Computed values

r²SCAN on r²SCAN+rVV10 geometries predicts that a vacuum-separated Hf0.5Zr0.5O2 (111) slab containing 5 cation planes and constructed from the non-centrosymmetric orthorhombic structure (space group Pca2_1) (polar c axis, layer-by-layer Hf/Zr ordering, 1 adsorbed NH3 per face per 45 Å² surface unit cell) (remark: not checked against measurements; sensitive to the arrangement of H) has a vacuum level difference between the polar faces (positive minus negative) of -1.55 eV.

r²SCAN on r²SCAN+rVV10 geometries gives a vacuum-separated HfO2 (001) slab containing 6 cation planes and constructed from the non-centrosymmetric orthorhombic structure (space group Pca2_1) (polar c axis, Cl⁻ adsorption on the positive face and H⁺ adsorption on the negative face, 1 of each per 26 Å² surface cell) (remark: not checked against measurements; sensitive to the arrangement of H) a vacuum level difference between the polar faces (positive minus negative) of 0.40 eV.